a (010)-oriented YbPd2Si surface (space group Pnma) (10.3 Å film) was studied in PBEsol, where its workfunction equals 3.98 eV.

Within r2SCAN, the (110) surface of TiTa2 (space group I4/mmm) (13.9 Å film) is found to have a workfunction of 4.72 eV.

The (001) surface of NiCuTe (space group P4/nmm) (17.3 Å film) was studied in rVV10, where its workfunction equals 4.42 eV.

A (110) thin film of TaNbSi (about 9 Å thick ({112} on the underlying tetragonal axes), with Zr for the outermost Ta) was studied in r2SCAN, where its workfunction equals 3.32 eV.

a (101)-oriented PdNiSn4 surface (space group P4/mmm) (7.3 Å film) was studied in HSE06, where its workfunction equals 4.47 eV.

A (100) thin film of HfWTi2O8 (about 10 Å thick ({100} on the underlying tetragonal axes), with S for the outermost O) was studied in PBEsol, where its workfunction equals 5.51 eV.

The (110) surface of TiTaNbMo6 (space group Fmm2) (8.6 Å film) was studied in PBEsol, where its workfunction equals 4.16 eV.

The (0001) surface of BaMg3 (space group P63/mmc) (5.4 Å film) was studied in PBEsol (remark: doubtful), where its workfunction equals 2.65 eV.

Within r2SCAN, a (110)-oriented ZrPtPdIn surface (space group F-43m) (9.3 Å film) is found to have a workfunction of 4.05 eV.

Within HSE06, the (110) surface of CrPt5 (space group P4/mmm) (3.8 Å film) (remark: doubtful) is found to have a workfunction of 5.50 eV.

Within r2SCAN+D3(BJ)-ATM, an isolated sheet of WMo2ReSe8 (space group Pm) (3 layers) is found to have a workfunction of 3.92 eV.

An isolated sheet of ZrSe5 (space group Cmcm) (1 layer) was studied in r2SCAN+D3(BJ), where its workfunction equals 5.16 eV.

Within r2SCAN+SOC, the (010) surface of BaPd2Al5 (space group Immm) (7.3 Å film) is found to have a workfunction of 3.54 eV.

Within HISS, a (100)-oriented Ti2Bi surface (space group I4/mmm) (8.1 Å film) (remark: doubtful: the cells may differ in a second way, such as a distortion that only some of them made, so their differences needn't come from the stated change) is found to have a workfunction of 4.07 eV.

Within PBEsol, a (10-10)-oriented Mg2Tl surface (space group P-62m) (14.1 Å film) is found to have a workfunction of 3.87 eV.

Within HSE06, the (100) surface of Nb2Te3 (space group C2/m) (12.4 Å film) is found to have a workfunction of 4.74 eV.

Within rVV10, an isolated sheet of FeNiTe (space group P-3m1) (2 layers) is found to have a workfunction of 4.14 eV.

Within vdW-DF-cx, the (11-20) surface of BaRhPd2Ga4 (space group R-3m) (6.4 Å film) is found to have a workfunction of 3.50 eV.

a (100)-oriented V5Al surface (space group Cmmm) (4.3 Å film) was studied in r2SCAN, where its workfunction equals 4.84 eV.

Within PBEsol, a (010)-oriented Ag5BiTe6 surface (space group C2/m) (18.6 Å film) is found to have a workfunction of 4.81 eV.

a (100)-oriented Zr4Zn2S surface (space group C2/m) (4.4 Å film) was studied in r2SCAN, where its workfunction equals 3.54 eV.

a (100)-oriented Ta2Ge surface (space group Pnma) (10.2 Å film) was studied in HSEsol, where its workfunction equals 3.67 eV.

A (10-10) film of CoSn (about 10 Å thick, with Si for the outermost Sn) was studied in BEEF-vdW (remark: doubtful), where its workfunction equals 4.94 eV.

a (100)-oriented TiVW surface (space group P4/nmm) (9.3 Å film) was studied in r2SCAN+SOC, where its workfunction equals 3.82 eV.